Relaxed structures from a DFT study of an adatom of Re on free-standing monolayer 2H-WSe2

They can include metastable forms and reference structures, such as a clean host or a free molecule. Learned potentials proposed many of the starting structures, and made any amorphous part.

A slab (ReSe72W36, charge +1), relaxed in HSE06:
109
Lattice="19.7233 0 0 -9.8616 17.0809 0 0 0 19" pbc="T T F"
Se 16.436 2.083 7.494
Se -4.909 16.116 7.639
Se -1.665 16.116 7.64
Se 0.047 1.872 7.713
Se 3.307 1.931 7.668
Se 6.575 1.936 7.655
Se 9.842 1.931 7.668
Se 13.102 1.871 7.713
Se -1.618 4.72 7.735
Se 14.768 4.72 7.735
Se 1.662 4.776 7.716
Se 4.942 4.805 7.707
Se 8.208 4.805 7.707
Se 11.487 4.776 7.715
Se -3.287 7.55 7.726
Se 0.011 7.58 7.737
Se 13.139 7.58 7.736
Se -4.935 10.399 7.716
Se -1.639 10.399 7.716
Se -3.287 13.243 7.672
Se -6.568 13.252 7.709
Se -0.006 13.252 7.71
Se -8.165 16.107 7.728
Se 1.591 16.107 7.729
Se 3.316 7.644 7.763
Se 9.833 7.644 7.762
Se 6.575 7.671 7.781
Se 1.663 10.435 7.771
Se 11.486 10.435 7.77
Se 3.289 13.282 7.824
Se 9.86 13.282 7.823
Se 4.77 16.06 7.753
Se 8.379 16.061 7.753
Se 4.984 10.534 7.854
Se 8.165 10.534 7.854
Se 6.575 13.478 8.063
W 16.436 0.094 8.994
W 3.366 0.018 9.32
W 6.575 0.011 9.3
W 9.784 0.018 9.32
W 14.779 2.763 9.348
W 18.094 2.763 9.348
W 4.945 2.877 9.335
W 8.204 2.877 9.335
W -4.906 14.225 9.332
W -1.668 14.224 9.332
W 0.122 0.007 9.435
W 13.028 0.007 9.436
W 1.676 2.864 9.359
W 11.473 2.864 9.359
W 16.436 5.648 9.384
W 0.015 5.679 9.394
W 3.302 5.718 9.39
W 6.575 5.731 9.393
W 9.848 5.718 9.39
W 13.135 5.679 9.394
W -1.649 8.508 9.39
W 1.636 8.529 9.419
W 11.513 8.529 9.418
W 14.798 8.508 9.39
W -6.548 11.368 9.393
W -3.287 11.36 9.362
W -0.025 11.368 9.394
W -8.149 14.205 9.422
W 1.575 14.205 9.422
W 4.934 8.588 9.463
W 8.215 8.588 9.463
W 3.264 11.388 9.479
W 9.885 11.389 9.478
W 6.575 11.483 9.565
W 4.703 14.293 9.655
W 8.447 14.293 9.655
Se 16.436 1.644 10.984
Se 0.055 1.924 11.039
Se 3.333 1.911 11
Se 6.575 1.903 10.983
Se 9.817 1.911 11
Se 13.094 1.924 11.039
Se -1.642 4.668 11.024
Se 1.667 4.742 11.046
Se 4.941 4.746 11.036
Se 8.208 4.746 11.036
Se 11.482 4.742 11.046
Se 14.791 4.669 11.024
Se -4.906 10.411 11.045
Se -1.668 10.411 11.045
Se -6.481 13.27 11.047
Se -3.287 13.275 11.005
Se -0.093 13.27 11.048
Re 6.575 16.044 10.993
Se -8.012 16.149 11.033
Se -4.877 16.137 10.983
Se -1.697 16.137 10.983
Se 1.438 16.149 11.033
Se -3.287 7.543 11.051
Se -0.017 7.562 11.066
Se 3.28 7.589 11.086
Se 6.575 7.597 11.101
Se 9.869 7.589 11.085
Se 13.166 7.562 11.066
Se 1.584 10.407 11.09
Se 11.565 10.407 11.089
Se 4.912 10.465 11.166
Se 8.238 10.465 11.165
Se 3.088 13.199 11.192
Se 10.062 13.199 11.192
Se 6.575 13.47 11.309
Se 4.256 16.003 11.506
Se 8.893 16.003 11.505

A slab (ReSe72W36, charge +1, net moment 2 μB), relaxed in HSE06:
109
Lattice="19.7233 0 0 -9.8616 17.0809 0 0 0 19" pbc="T T F"
Se 16.436 2.081 7.483
Se 3.301 1.93 7.638
Se 6.575 1.931 7.625
Se 9.849 1.93 7.638
Se -3.287 13.246 7.645
Se -4.911 16.115 7.609
Se -1.662 16.115 7.609
Se 0.036 1.868 7.688
Se 13.113 1.868 7.688
Se -1.621 4.724 7.71
Se 14.77 4.724 7.711
Se 1.656 4.77 7.688
Se 4.939 4.798 7.675
Se 8.211 4.798 7.675
Se 11.494 4.77 7.688
Se -3.287 7.554 7.702
Se 0.009 7.581 7.71
Se 3.31 7.636 7.727
Se 9.84 7.636 7.727
Se 13.14 7.581 7.71
Se 6.575 7.659 7.739
Se -4.935 10.402 7.689
Se -1.639 10.402 7.689
Se 1.662 10.436 7.733
Se 11.487 10.436 7.733
Se -6.573 13.254 7.678
Se -0.001 13.254 7.677
Se -8.179 16.112 7.693
Se 1.605 16.113 7.693
Se 4.804 16.071 7.689
Se 8.346 16.07 7.688
Se 4.973 10.513 7.798
Se 8.176 10.513 7.799
Se 3.288 13.283 7.764
Se 9.861 13.283 7.765
Se 6.574 13.42 7.95
W 16.437 0.096 8.982
W 3.358 0.016 9.287
W 6.575 0.008 9.27
W 9.791 0.016 9.287
W 14.779 2.768 9.326
W 18.094 2.769 9.326
W 1.67 2.858 9.331
W 4.943 2.872 9.305
W 8.207 2.872 9.305
W 11.48 2.858 9.332
W -3.287 11.364 9.335
W -4.911 14.226 9.303
W -1.663 14.226 9.303
W 0.014 5.681 9.368
W 3.299 5.712 9.358
W 6.575 5.724 9.358
W 9.851 5.712 9.359
W 13.135 5.681 9.368
W 16.436 5.653 9.362
W -1.647 8.512 9.364
W 1.639 8.533 9.385
W 11.51 8.533 9.386
W 14.797 8.513 9.364
W 4.934 8.579 9.419
W 8.216 8.579 9.42
W -6.555 11.372 9.361
W -0.019 11.372 9.361
W 3.271 11.395 9.431
W 9.878 11.395 9.431
W -8.167 14.215 9.378
W 1.593 14.215 9.378
W -9.773 17.07 9.4
W 3.199 17.07 9.401
W 6.575 11.461 9.502
W 4.757 14.282 9.549
W 8.391 14.283 9.549
Se 16.437 1.679 10.981
Se 0.047 1.912 11.009
Se 3.329 1.906 10.97
Se 6.575 1.899 10.952
Se 9.82 1.906 10.97
Se 13.103 1.912 11.01
Se -1.64 4.675 11.001
Se 1.666 4.739 11.017
Se 4.941 4.743 11.003
Se 8.209 4.743 11.004
Se 11.484 4.739 11.018
Se 14.79 4.675 11.002
Se -3.287 7.551 11.027
Se -0.011 7.568 11.037
Se 3.283 7.588 11.049
Se 9.867 7.589 11.05
Se 13.161 7.568 11.038
Se -4.911 10.418 11.017
Se -1.663 10.418 11.017
Se -6.501 13.277 11.011
Se -3.287 13.28 10.976
Se -0.072 13.277 11.011
Se -8.031 16.149 10.991
Se -4.883 16.137 10.952
Se -1.69 16.137 10.952
Se 1.457 16.149 10.991
Re 6.573 16.104 11.019
Se 6.575 7.594 11.06
Se 1.599 10.419 11.052
Se 11.55 10.419 11.053
Se 4.914 10.46 11.115
Se 8.235 10.46 11.115
Se 3.14 13.23 11.134
Se 10.008 13.231 11.134
Se 6.574 13.434 11.219
Se 4.276 16.011 11.517
Se 8.871 16.012 11.515

A slab (ReSe72W36, charge +1), relaxed in HSE06:
109
Lattice="19.7233 0 0 -9.8616 17.0809 0 0 0 19" pbc="T T F"
Se 16.436 2.083 7.493
Se -4.908 16.116 7.641
Se -1.666 16.116 7.641
Se 0.048 1.872 7.713
Se 3.308 1.931 7.669
Se 6.575 1.936 7.657
Se 9.842 1.931 7.669
Se 13.101 1.871 7.714
Se -1.618 4.72 7.735
Se 14.768 4.72 7.735
Se 1.662 4.776 7.716
Se 4.942 4.805 7.708
Se 8.208 4.805 7.708
Se 11.487 4.776 7.716
Se -3.287 7.551 7.727
Se 0.011 7.58 7.738
Se 13.138 7.58 7.738
Se -4.935 10.399 7.717
Se -1.639 10.399 7.717
Se -3.287 13.243 7.674
Se -6.568 13.252 7.711
Se -0.006 13.252 7.711
Se -8.164 16.107 7.729
Se 1.59 16.107 7.73
Se 3.316 7.644 7.763
Se 9.833 7.644 7.763
Se 6.575 7.671 7.782
Se 1.663 10.435 7.772
Se 11.486 10.434 7.771
Se 3.288 13.282 7.824
Se 9.861 13.282 7.824
Se 4.769 16.06 7.752
Se 8.38 16.06 7.752
Se 4.984 10.534 7.855
Se 8.165 10.533 7.855
Se 6.574 13.478 8.063
W 16.436 0.094 8.992
W 3.366 0.018 9.322
W 6.575 0.011 9.302
W 9.783 0.018 9.322
W 14.779 2.763 9.348
W 18.094 2.763 9.348
W 4.945 2.877 9.337
W 8.204 2.877 9.337
W -4.906 14.225 9.334
W -1.668 14.224 9.334
W 0.122 0.007 9.435
W 13.028 0.007 9.436
W 1.676 2.864 9.359
W 11.473 2.864 9.36
W 16.436 5.648 9.385
W 0.015 5.679 9.395
W 3.302 5.718 9.391
W 6.575 5.731 9.394
W 9.848 5.717 9.391
W 13.135 5.679 9.395
W -1.649 8.508 9.391
W 1.636 8.529 9.42
W 11.513 8.529 9.42
W 14.798 8.508 9.391
W -6.549 11.368 9.395
W -3.287 11.36 9.364
W -0.026 11.368 9.395
W -8.149 14.205 9.423
W 1.574 14.205 9.423
W 4.934 8.588 9.464
W 8.215 8.588 9.464
W 3.264 11.389 9.48
W 9.885 11.389 9.48
W 6.575 11.483 9.565
W 4.702 14.293 9.655
W 8.447 14.292 9.654
Se 16.436 1.643 10.984
Se 0.055 1.924 11.039
Se 3.332 1.911 11.001
Se 6.575 1.903 10.984
Se 9.817 1.911 11.002
Se 13.094 1.924 11.039
Se -1.642 4.668 11.024
Se 1.667 4.742 11.047
Se 4.941 4.746 11.037
Se 8.208 4.746 11.037
Se 11.482 4.742 11.047
Se 14.792 4.668 11.024
Se -4.906 10.411 11.047
Se -1.668 10.411 11.047
Se -6.481 13.27 11.049
Se -3.287 13.275 11.007
Se -0.093 13.27 11.049
Re 6.574 16.045 10.992
Se -8.012 16.149 11.034
Se -4.877 16.137 10.984
Se -1.697 16.137 10.984
Se 1.438 16.149 11.034
Se -3.287 7.543 11.052
Se -0.017 7.562 11.067
Se 3.28 7.589 11.087
Se 6.575 7.597 11.102
Se 9.869 7.589 11.087
Se 13.166 7.562 11.067
Se 1.585 10.407 11.091
Se 11.565 10.407 11.09
Se 4.911 10.465 11.166
Se 8.238 10.465 11.166
Se 3.088 13.199 11.193
Se 10.061 13.199 11.193
Se 6.575 13.471 11.308
Se 4.256 16.003 11.507
Se 8.892 16.003 11.504

A slab (ReSe72W36, net moment 3 μB), relaxed in HSE06:
109
Lattice="19.7233 0 0 -9.8616 17.0809 0 0 0 19" pbc="T T F"
Se 16.436 2.045 7.484
Se 3.289 1.919 7.584
Se 6.575 1.923 7.567
Se 9.86 1.919 7.585
Se -1.626 4.743 7.625
Se 14.775 4.743 7.625
Se 1.649 4.754 7.618
Se 4.935 4.782 7.602
Se 8.214 4.782 7.602
Se 11.5 4.754 7.618
Se -3.287 7.576 7.613
Se 0.009 7.588 7.624
Se 3.304 7.623 7.641
Se 9.846 7.623 7.642
Se 13.14 7.588 7.624
Se -4.936 10.418 7.609
Se -1.638 10.418 7.609
Se -6.578 13.266 7.618
Se -3.287 13.258 7.581
Se 0.004 13.266 7.618
Se -4.919 16.119 7.557
Se -1.655 16.119 7.557
Se 0.017 1.849 7.66
Se 13.133 1.849 7.66
Se 6.575 7.642 7.654
Se 1.659 10.44 7.654
Se 11.49 10.44 7.654
Se 4.96 10.498 7.712
Se 8.189 10.498 7.712
Se 3.288 13.288 7.71
Se 9.861 13.288 7.71
Se -8.202 16.117 7.66
Se 1.628 16.117 7.66
Se 4.836 16.079 7.731
Se 8.313 16.079 7.731
Se 6.575 13.401 7.893
W 16.436 0.093 9.104
W 3.352 0.014 9.241
W 6.575 0.006 9.215
W 9.797 0.014 9.241
W 4.939 2.865 9.242
W 8.21 2.865 9.242
W -4.912 14.227 9.244
W -1.662 14.227 9.244
W 14.794 2.835 9.274
W 18.079 2.835 9.274
W 1.663 2.855 9.276
W 11.486 2.855 9.277
W 0.008 5.694 9.286
W 3.295 5.706 9.28
W 6.575 5.713 9.279
W 9.855 5.706 9.28
W 13.141 5.694 9.286
W 16.436 5.685 9.276
W -1.646 8.527 9.278
W 1.638 8.532 9.301
W 11.511 8.532 9.301
W 14.796 8.527 9.278
W 4.93 8.564 9.331
W 8.22 8.564 9.331
W -6.555 11.374 9.288
W -3.287 11.371 9.261
W -0.019 11.374 9.288
W -8.166 14.211 9.331
W 1.592 14.211 9.331
W 3.267 11.384 9.357
W 6.575 11.417 9.415
W 9.883 11.384 9.357
W -9.777 17.058 9.39
W 3.203 17.058 9.39
W 4.765 14.235 9.513
W 8.384 14.235 9.513
Se 16.436 1.842 10.916
Se 3.324 1.909 10.916
Se 6.575 1.9 10.891
Se 9.825 1.909 10.916
Se -1.644 4.731 10.938
Se 1.658 4.748 10.942
Se 4.938 4.743 10.928
Se 8.211 4.743 10.928
Se 11.491 4.748 10.942
Se 14.793 4.731 10.938
Se -3.287 7.575 10.94
Se -4.911 10.421 10.939
Se -1.663 10.421 10.939
Se -3.287 13.277 10.911
Se -4.882 16.134 10.897
Se -1.692 16.134 10.897
Se 0.027 1.937 10.959
Se 13.122 1.937 10.959
Se -0.012 7.58 10.952
Se 3.279 7.583 10.965
Se 6.575 7.586 10.972
Se 9.87 7.583 10.965
Se 13.161 7.58 10.952
Se 1.597 10.41 10.974
Se 4.91 10.432 11.031
Se 8.239 10.432 11.031
Se 11.553 10.41 10.974
Se -6.497 13.268 10.951
Se -0.077 13.268 10.951
Se -8.025 16.137 10.956
Se 1.451 16.137 10.956
Se 3.133 13.204 11.084
Se 10.017 13.204 11.084
Se 6.575 13.329 11.14
Re 6.575 15.952 11.062
Se 4.271 15.997 11.516
Se 8.878 15.997 11.516

A slab (ReSe72W36, charge -1), relaxed in r2SCAN+rVV10:
109
Lattice="19.7951 0 0 -9.8975 17.143 0 0 0 19" pbc="T T F"
Se 16.492 2.206 7.339
Se 3.288 1.907 7.741
Se 6.599 1.91 7.736
Se 9.91 1.907 7.742
Se 1.664 4.77 7.739
Se 4.953 4.767 7.749
Se 8.246 4.767 7.749
Se 11.534 4.769 7.74
Se -3.298 7.625 7.735
Se 0.004 7.636 7.741
Se 13.194 7.635 7.742
Se -3.298 13.332 7.74
Se 4.862 16.097 7.749
Se 8.339 16.093 7.744
Se -4.947 16.187 7.738
Se -1.649 16.187 7.738
Se -0.043 1.903 7.81
Se 13.24 1.903 7.812
Se -1.618 4.759 7.802
Se 14.817 4.761 7.802
Se 3.307 7.629 7.764
Se 6.599 7.628 7.767
Se 9.891 7.629 7.765
Se -4.95 10.479 7.751
Se -1.646 10.479 7.751
Se 1.656 10.479 7.766
Se 4.962 10.489 7.799
Se 8.237 10.489 7.799
Se 11.542 10.479 7.766
Se -6.607 13.332 7.761
Se 0.01 13.333 7.761
Se 3.318 13.326 7.832
Se 9.881 13.326 7.833
Se -8.251 16.191 7.781
Se 1.654 16.191 7.782
Se 6.599 13.355 7.888
W 16.503 0.297 8.889
W 3.318 0.004 9.41
W 6.599 0.003 9.398
W 9.88 0.003 9.411
W 15.043 2.801 9.416
W 17.946 2.797 9.414
W 1.667 2.89 9.415
W 4.948 2.853 9.405
W 8.25 2.854 9.406
W 11.531 2.89 9.417
W -3.298 5.75 9.413
W 3.302 5.713 9.417
W 6.599 5.714 9.418
W 9.896 5.713 9.418
W 0.058 5.751 9.417
W 13.141 5.751 9.418
W -4.941 8.572 9.413
W -1.655 8.572 9.413
W 1.642 8.574 9.424
W 4.952 8.568 9.441
W 8.247 8.568 9.441
W 11.556 8.574 9.425
W -6.593 11.426 9.424
W -3.298 11.433 9.41
W -0.004 11.426 9.424
W -4.941 14.283 9.41
W -1.656 14.283 9.41
W 3.284 11.403 9.46
W 6.599 11.417 9.494
W 9.914 11.402 9.46
W -8.224 14.282 9.453
W 1.628 14.282 9.453
W 3.289 17.104 9.471
W 9.908 17.102 9.469
W 4.924 14.259 9.552
W 8.274 14.26 9.552
Se -0.045 1.94 11.047
Se 13.242 1.94 11.049
Se -1.625 4.778 11.039
Se 14.824 4.781 11.041
Re 16.497 0.024 11.136
Se 3.299 1.91 11.077
Se 6.599 1.905 11.067
Se 9.898 1.91 11.078
Se 1.664 4.768 11.093
Se 4.952 4.754 11.076
Se 8.245 4.754 11.077
Se 11.534 4.768 11.094
Se -3.298 7.626 11.089
Se -0.007 7.632 11.093
Se 3.293 7.61 11.089
Se 6.599 7.602 11.099
Se 9.905 7.61 11.09
Se 13.205 7.632 11.093
Se 4.935 10.448 11.13
Se 8.263 10.448 11.131
Se -4.937 10.474 11.078
Se -1.659 10.474 11.078
Se 1.622 10.456 11.104
Se 11.576 10.456 11.105
Se -6.566 13.327 11.096
Se -3.298 13.334 11.077
Se -0.031 13.326 11.096
Se 3.229 13.265 11.143
Se 9.969 13.265 11.142
Se -8.172 16.203 11.101
Se -4.93 16.192 11.07
Se -1.667 16.192 11.07
Se 1.575 16.202 11.102
Se 6.599 13.293 11.185
Se 4.585 15.995 11.446
Se 8.614 15.995 11.448
Se 16.494 2.293 11.661

A slab (ReSe72W36, charge -1), relaxed in r2SCAN+rVV10:
109
Lattice="19.7951 0 0 -9.8975 17.143 0 0 0 19" pbc="T T F"
Se 16.341 2.284 7.554
Se 8.502 15.866 7.559
Se 3.267 1.885 7.716
Se 6.596 1.904 7.733
Se 1.618 4.74 7.716
Se 4.938 4.754 7.733
Se -1.666 4.861 7.725
Se 3.299 7.615 7.733
Se 0 7.655 7.73
Se -1.639 10.495 7.739
Se 1.666 10.493 7.735
Se -3.276 13.33 7.739
Se -8.169 16.123 7.727
Se -4.916 16.169 7.73
Se -1.625 16.193 7.734
Se -0.133 1.824 7.785
Se 9.908 1.92 7.775
Se 13.199 1.929 7.846
Se 8.245 4.764 7.762
Se 11.535 4.771 7.796
Se 14.79 4.839 7.827
Se 6.6 7.613 7.763
Se 9.894 7.615 7.79
Se 13.185 7.64 7.787
Se -3.314 7.659 7.757
Se -4.94 10.479 7.765
Se 4.969 10.475 7.775
Se 8.252 10.458 7.797
Se 11.561 10.452 7.787
Se 9.938 13.244 7.829
Se -6.569 13.297 7.758
Se 0.032 13.35 7.75
Se 6.624 13.321 7.849
Se 3.343 13.356 7.783
Se 1.693 16.214 7.783
Se 5.048 16.246 7.858
W 17.033 0.309 8.79
W 1.605 2.829 9.373
W 4.922 2.839 9.385
W 8.229 2.856 9.418
W 17.996 2.997 9.388
W 3.272 5.697 9.385
W 6.581 5.702 9.415
W -3.296 5.786 9.44
W 0.002 5.752 9.389
W -4.946 8.595 9.443
W -1.647 8.601 9.409
W 1.655 8.584 9.395
W 4.94 8.552 9.419
W -6.575 11.415 9.443
W -3.279 11.438 9.415
W 0.014 11.435 9.404
W 3.296 11.423 9.422
W -8.181 14.249 9.442
W -4.92 14.27 9.41
W -1.635 14.291 9.404
W 1.667 14.294 9.434
W 9.947 16.94 9.392
W -6.562 17.123 9.39
W -3.284 17.138 9.395
W -0.005 17.141 9.421
W 13.165 0.029 9.496
W 11.528 2.879 9.472
W 14.82 2.945 9.512
W 9.879 5.712 9.45
W 13.155 5.769 9.473
W 8.239 8.553 9.451
W 11.547 8.569 9.46
W 6.609 11.398 9.473
W 9.927 11.362 9.474
W 4.959 14.242 9.497
W 8.314 14.216 9.516
Re 16.585 0.043 10.993
Se -0.092 1.851 10.972
Se 3.258 1.896 11.04
Se 1.623 4.728 11.04
Se 6.567 1.897 11.061
Se 9.86 1.9 11.097
Se 13.165 1.937 11.147
Se 4.913 4.739 11.053
Se 8.213 4.75 11.093
Se 11.514 4.781 11.136
Se -1.618 4.86 11.09
Se 14.815 4.884 11.131
Se 0.013 7.644 11.062
Se 3.278 7.592 11.062
Se 6.572 7.592 11.093
Se 9.884 7.609 11.118
Se -3.282 7.673 11.105
Se 13.198 7.66 11.133
Se 4.927 10.442 11.098
Se 8.25 10.435 11.137
Se -4.915 10.493 11.102
Se -1.629 10.494 11.077
Se 1.646 10.469 11.074
Se 11.586 10.453 11.133
Se 9.992 13.24 11.133
Se -6.54 13.318 11.106
Se -3.271 13.339 11.077
Se 0.004 13.334 11.074
Se 3.27 13.28 11.115
Se 6.611 13.286 11.148
Se -8.143 16.166 11.092
Se -4.918 16.186 11.062
Se -1.656 16.189 11.074
Se 1.59 16.19 11.114
Se 4.681 16.036 11.307
Se 16.472 2.348 11.44
Se 8.628 15.94 11.446

A slab (ReSe72W36, charge -1, net moment 2 μB), relaxed in r2SCAN+rVV10:
109
Lattice="19.7951 0 0 -9.8975 17.143 0 0 0 19" pbc="T T F"
Se 6.598 1.905 7.244
Se 4.947 4.761 7.243
Se 8.25 4.761 7.243
Se -0.002 7.617 7.242
Se 3.3 7.619 7.244
Se 6.599 7.621 7.243
Se 9.897 7.619 7.244
Se 13.199 7.617 7.242
Se -4.948 10.476 7.24
Se -1.649 10.476 7.241
Se 1.651 10.479 7.243
Se 11.547 10.479 7.242
Se -3.299 13.334 7.24
Se -4.951 16.19 7.243
Se -1.646 16.19 7.243
Se -0.006 1.901 7.285
Se 3.288 1.906 7.258
Se 9.909 1.906 7.258
Se 13.202 1.902 7.284
Se -1.655 4.744 7.275
Se 14.852 4.745 7.274
Se 1.646 4.751 7.258
Se 11.552 4.752 7.258
Se -3.299 7.608 7.252
Se 4.956 10.485 7.258
Se 8.242 10.485 7.258
Se -6.607 13.339 7.252
Se 0.01 13.339 7.252
Se 3.312 13.347 7.275
Se 6.599 13.34 7.284
Se 9.886 13.346 7.276
Se -8.265 16.194 7.275
Se 1.668 16.195 7.275
Se 16.495 1.859 7.382
Se 4.99 16.214 7.382
Se 8.21 16.213 7.38
W 3.311 -0.002 8.917
W 1.648 2.856 8.94
W 4.951 2.858 8.91
W 8.246 2.858 8.91
W 11.549 2.856 8.939
W -3.299 5.716 8.933
W 0.004 5.725 8.917
W 3.302 5.715 8.91
W 6.599 5.714 8.906
W 9.896 5.715 8.91
W 13.193 5.725 8.917
W -4.949 8.574 8.908
W -1.649 8.574 8.908
W 1.648 8.572 8.906
W 4.95 8.569 8.91
W 8.248 8.569 8.91
W 11.55 8.573 8.906
W -6.595 11.427 8.908
W -3.299 11.429 8.904
W -0.002 11.427 8.908
W 3.292 11.42 8.917
W 6.599 11.431 8.94
W 9.905 11.419 8.917
W -8.245 14.285 8.933
W -4.945 14.284 8.908
W -1.652 14.285 8.908
W 1.649 14.285 8.933
W -3.299 17.141 8.906
W -0.011 17.141 8.917
W 0.022 0.033 8.965
W 13.175 0.035 8.965
W -1.61 2.859 8.965
W 14.804 2.859 8.965
W 4.968 14.25 8.965
W 8.229 14.25 8.965
W 16.499 0 9.084
Se 0.016 1.914 10.645
Se 3.314 1.904 10.585
Se 6.599 1.903 10.572
Se 9.883 1.905 10.584
Se 13.18 1.915 10.645
Se -1.629 4.794 10.598
Se 1.657 4.774 10.585
Se 4.952 4.764 10.573
Se 8.245 4.764 10.573
Se 11.541 4.775 10.584
Se 14.826 4.795 10.598
Se -3.299 7.632 10.579
Se 0.002 7.63 10.576
Se 3.298 7.62 10.572
Se 6.599 7.616 10.573
Se 9.899 7.62 10.571
Se 13.196 7.63 10.576
Se -4.945 10.478 10.571
Se -1.652 10.478 10.572
Se 1.641 10.469 10.576
Se 4.942 10.464 10.584
Se 8.256 10.464 10.585
Se 11.557 10.469 10.576
Se -6.586 13.327 10.579
Se -3.299 13.33 10.572
Se -0.01 13.327 10.579
Se 3.282 13.3 10.599
Se 6.599 13.315 10.645
Se 9.916 13.299 10.598
Se -8.209 16.192 10.598
Se -4.937 16.186 10.576
Se -1.66 16.186 10.576
Se 1.612 16.193 10.598
Se 16.495 2.13 10.82
Se 4.752 16.078 10.821
Se 8.445 16.076 10.821
Re 16.497 -0.001 11.76

A slab (ReSe72W36, charge -1, net moment 4 μB), relaxed in r2SCAN+rVV10:
109
Lattice="19.7951 0 0 -9.8975 17.143 0 0 0 19" pbc="T T F"
Se 1.651 4.753 7.149
Se 4.955 4.756 7.143
Se -0.003 7.62 7.136
Se 3.303 7.617 7.135
Se 6.606 7.615 7.142
Se -1.654 10.48 7.142
Se 1.648 10.479 7.135
Se 4.957 10.479 7.147
Se -0.001 1.901 7.181
Se 3.296 1.901 7.16
Se 6.605 1.902 7.155
Se 9.915 1.904 7.176
Se 13.215 1.895 7.222
Se -1.654 4.749 7.17
Se 11.557 4.747 7.175
Se 14.848 4.732 7.196
Se 8.258 4.756 7.154
Se -3.304 7.609 7.155
Se 9.904 7.614 7.153
Se 13.198 7.613 7.157
Se -4.954 10.479 7.151
Se 8.251 10.48 7.156
Se 11.545 10.481 7.155
Se -6.613 13.343 7.166
Se -3.303 13.339 7.152
Se 0.007 13.344 7.156
Se 3.308 13.346 7.168
Se 6.601 13.334 7.172
Se 9.879 13.353 7.186
Se -8.275 16.199 7.19
Se -4.954 16.191 7.158
Se -1.643 16.193 7.159
Se 1.679 16.206 7.197
Se 16.495 1.852 7.295
Se 4.996 16.219 7.293
Se 8.189 16.225 7.29
W 3.304 0.001 8.829
W 1.656 2.86 8.832
W 4.954 2.858 8.815
W 8.25 2.856 8.825
W -3.296 5.718 8.839
W 0.01 5.726 8.81
W 3.305 5.715 8.804
W 6.602 5.713 8.809
W 9.9 5.713 8.824
W 13.195 5.723 8.836
W -4.948 8.575 8.817
W -1.649 8.575 8.806
W 1.65 8.572 8.797
W 4.951 8.566 8.802
W 8.25 8.567 8.812
W 11.549 8.574 8.818
W -6.599 11.43 8.82
W -3.3 11.43 8.812
W -0.001 11.427 8.806
W 3.295 11.415 8.808
W 6.6 11.422 8.827
W 9.9 11.424 8.825
W -4.95 14.286 8.822
W -1.652 14.285 8.819
W 1.65 14.283 8.839
W 11.542 14.29 8.846
W -3.299 17.141 8.821
W -0.007 17.141 8.838
W 0.005 0.042 8.873
W 13.19 0.013 8.899
W -1.603 2.87 8.86
W 11.549 2.857 8.858
W 14.831 2.861 8.899
W 4.968 14.238 8.854
W 8.211 14.257 8.865
W 16.486 0.007 9.028
Se 0.03 1.93 10.544
Se 3.313 1.911 10.49
Se 6.597 1.905 10.484
Se 9.884 1.905 10.505
Se -1.62 4.804 10.498
Se 1.662 4.777 10.478
Se 4.951 4.766 10.473
Se 8.244 4.765 10.483
Se 11.541 4.775 10.504
Se 14.838 4.804 10.52
Se -3.293 7.635 10.484
Se 0.007 7.631 10.469
Se 3.299 7.62 10.465
Se 6.597 7.616 10.472
Se 9.897 7.622 10.482
Se 13.197 7.634 10.489
Se -4.946 10.48 10.481
Se -1.649 10.477 10.472
Se 1.645 10.467 10.468
Se 4.943 10.459 10.475
Se 8.249 10.462 10.485
Se 11.55 10.474 10.487
Se -6.594 13.331 10.493
Se -3.3 13.329 10.482
Se -0.008 13.321 10.485
Se 3.283 13.29 10.494
Se 6.593 13.294 10.541
Se 9.899 13.313 10.506
Se -8.229 16.197 10.511
Se -4.944 16.189 10.489
Se -1.661 16.184 10.491
Se 1.613 16.177 10.521
Se 13.18 1.916 10.567
Se 16.544 2.13 10.707
Se 4.793 16.039 10.705
Se 8.345 16.129 10.679
Re 16.449 0.031 11.865
